Simulation summary

formula	symmetry	functional	result	measured
GaV3O8	Cm	r2SCAN+U+rVV10	ρ 4.30 g/cc; energy relative to competing phases 41 meV per atom	-
MoO$_{3}$	P2$_{1}$2$_{1}$2	r2SCAN	ρ 4.17 g/cc; cohesive energy E$_{c}$ 5.60 eV atom⁻¹	MoO3 (orthorhombic, Pnma): density = 4.69 g/cm³, cohesive energy = 2136 kJ/mol (atomization energy at 0 K)